DFT results

AlSb, (110) surface, 19.8-Å-thick slab | r2SCAN meta-GGA | electron affinity: 4.14 eV; vs experimental value: electron affinity 3.65 eV (single crystal, (110) face, photoelectric threshold minus gap)
rock-salt NaBr (Fm-3m), (001) surface, 5.9 Å film | PBE+D3 | theoretical smallest direct gap: 4.395 eV; vs experimental value: bulk NaBr (Fm-3m): band gap 7.7 eV (single crystal)
In3P2As (P3m1) | HSE06 hybrid DFT | theoretical band gap: 1.19 eV
RuPd2NiGe2 (P-4m2) | MACE-MPA-0 (machine-learned potential) | energy of formation: -0.34 eV/atom
NiFe (C2/m), (001) surface, 17.0-Å-thick slab | MACE-MPA-0 (machine-learned potential) | surface energy: 2.73 J/m2
KCl | PBE+D3(BJ)-ATM | energy of formation: -2.12 eV/atom; vs experimental value: formation enthalpy -435.9 kJ/mol (sylvite, 298 K)
WSTe (Cm), sheet, 1 layer | DFT-LDA (remark: doubtful) | electron affinity: 4.07 eV
ordered W0.5Mo0.5O3 (Pm) | DFT (PBE) (remark: doubtful) | hole mass (harmonic mean over directions): 1.763 m_e
ordered W0.25Mo0.75Te0.5S1.5 (Pm) | r2SCAN meta-GGA (remark: doubtful) | mean electron mass: 0.65 m_e
NbWS4 (P-6m2), neutral S vacancy defect (v_S) (next to 3 W), 24-atom supercell, elemental reference states | MACE-MPA-0 (machine-learned potential) (remark: doubtful: it includes the strain energy of another functional's geometry) | defect formation energy: 2.98 eV
MnTe (P63/mmc), Al-for-Mn substitution (Al_Mn), 1 out of 18 | DFT (PBEsol) | density of states within about 0.4 eV of the Fermi level: 0.427 states/eV per atom | spin polarisation near the Fermi level: -2.79 % | net spin moment of the cell: 5.189 μB | largest spin moment on one atom: 3.906 μB
ordered NbAs0.5P0.5 (Imm2), (010) surface, 5.1-Å-thick slab | DFT-LDA | mean distance to the nearest neighbour: 2.487 Å | distance between the film's outermost nuclei: 3.362 Å | shortest distance between two atoms: 2.436 Å
MnCo3 (P4/mmm) | PET-OMat-S (machine-learned potential) | energy of formation: 0.03 eV/atom
MnB, film with its surfaces parallel to the (001) planes, thickness of about 8 Å, with substitution of the outermost Mn by Co | DFT (PBE) | density of states within about 0.2 eV of the Fermi level: 0.645 states/eV per atom | spin polarisation near the Fermi level: 15.00 % | largest spin moment on one atom: 1.802 μB
Fe2PtNi (Pmmm), (110) surface, 4.3-Å-thick slab | EAM (force field) | surface energy: 2.13 J/m2
Sr2Pt2Cd (Immm), (100) surface, 6.8-Å-thick slab | r2SCAN meta-GGA (remark: doubtful: it includes the strain energy of another functional's geometry) | surface energy: 0.81 J/m2